Calculated properties

HSE06 on r2SCAN geometries predicts that P63mc 4H-SiC with 6.25% B occupancy of the C sublattice (3.0×10²¹ cm⁻³) (r2SCAN cell dimensions of the dopant-free crystal, periodic neutral dopants, k site 4-fold coordinated by Si, local point group 3m, spin-orbit effects excluded) (remark: not checked against measurements; another form is close in energy, and other methods may prefer it; unreliable, as the coarse k-mesh may polarize the carriers falsely; its carriers are neither clearly free nor bound) has a CBM exchange splitting ΔE_ex (minority − majority) of 0.021 eV.
r2SCAN with half a core hole gives an O atom (neighbours Ga at 1.86 Å (which has 4 O), Zn at 2.00 Å (3 O), Zn at 2.06 Å (4 O), In at 2.32 Å (6 O)) in amorphous InGaZnO4 of low density (4.75 g/cm³) (defect-free, quenched sample 8, 1 eV broadening, energy scale calibrated to ZnO's measured peak) (remark: such values missed their lab check; a learned potential made the glass) an O K-edge XANES onset energy at σ = 0.25 Mb of 532.06 eV, a centre of gravity of the oxygen K-edge X-ray absorption spectrum over 528–548 eV of 538.87 eV and an energy position E_max of the only O K-edge XAS maximum of 538.2 eV.